Simulation summary

According to r²SCAN, an O atom (neighbours Zn at 1.89 Å (which has 3 O), In at 2.11 Å (5 O), In at 2.17 Å (5 O); 2.7 Å from the defect) at an O vacancy (charge 0; the missing O was bonded to 2 Ga and 1 Zn; nearest metals Ga at 1.4 Å, Ga at 1.6 Å, Zn at 2.2 Å, Ga at 3.3 Å and In at 3.3 Å) in low-density amorphous InGaZnO4 (5.24 g/cm³) (remark: such values missed their lab check; a learned potential made the glass) has a quadrupole coupling C_Q of ¹⁷O of 5.27 MHz and a field-gradient asymmetry η of 0.23.